First-principles data

With r2SCAN, we obtain for ScPb (No. 62) a formation energy of -0.4 eV atom⁻¹.
Calculations on Hf2ZrSn2S10 (No. 164) with r2SCAN+D3(BJ) yield a formation energy of -1.4 eV atom⁻¹.
Calculations on In2B2P3As (No. 156) with RPA@r2SCAN yield a formation energy of 0.1 eV atom⁻¹.
With PBEsol, we obtain for OsP (No. 62) a formation energy of -0.2 eV atom⁻¹.
With r2SCAN, we obtain for Cr4FeIr4 (No. 44) a formation energy of 0.1 eV atom⁻¹.
With r2SCAN, we obtain for NbAuGa (No. 187) a formation energy of -0.2 eV atom⁻¹.
Calculations on W2Mo2CrC5 (No. 8) with r2SCAN yield a formation energy of -0.1 eV atom⁻¹.
With r2SCAN, we obtain for ZrIrSb (No. 189) a formation energy of -0.8 eV atom⁻¹.
With LDA, we obtain for C4H4I2CdN2 (C2/c) (remark: doubtful: it includes the strain energy of another functional's geometry) a formation energy of -0.3 eV atom⁻¹.
Calculations on Ir4B (No. 166) with PBEsol yield a formation energy of 0.0 eV atom⁻¹.
With r2SCAN, we obtain for RuCo2Pt4Ni (No. 10) (remark: doubtful: it includes the strain energy of another functional's geometry) a formation energy of -0.1 eV atom⁻¹.
With r2SCAN, we obtain for Hg4Zn2S3Te3 (P3m1) a formation energy of -0.4 eV atom⁻¹.